compound & system & functional & remark & E_mix (reference: SbGaSe2Te and SbInSe2Te sheets of the same type) [meV per atom] \\
\hline
Sb3In2GaSe6Te3 & sheet & LDA & doubtful: it includes the strain energy of another functional's geometry & -1.829 \\